First-principles data

## H diffusion along the coincidence interface of Ir(111) with Ta-terminated WC-type TaN(0001), matched at 16:13 surface cells, rotated by 13.9°, TaN strained by 2.7% and 2.7%
RPBE results
remark: the same calculation in r2SCAN missed its lab check; an idealized interface
migration barrier of the interstitial H (along [-101]): 1.14 eV
migration barrier of the interstitial H (along [1-21]): 1.14 eV

## H diffusion along the Σ11 (113)[1-10] symmetric tilt grain boundary in fcc Ag
r2SCAN meta-GGA results
remark: this method missed its lab check
migration barrier of the interstitial H (along [1-10]): 0.13 eV
migration barrier of the interstitial H (along [33-2]): 0.19 eV

## H grain-boundary diffusion in fcc Al along the Σ5 (310)[001] symmetric tilt boundary
RPBE results
remark: the same calculation in r2SCAN missed its lab check
migration barrier of the interstitial H (along [001]): 0.22 eV
migration barrier of the interstitial H (along [1-30]): 0.27 eV